crystal; space group; system; functional; remark; direct multiphonon electron capture cross-section at room temperature, charge state +2 [cm²]
IGZO; P2/m, No. 10; Ga-site vanadium, cation-ordered structure, total magnetic moment 0 μB for q = +2 and 1 μB for q = +1; DD-r2SCAN + one-dimensional multiphonon theory with HSE06 coupling; "other routes probably dominate; such values missed their lab check badly, and real capture can be far faster"; 3.8e-20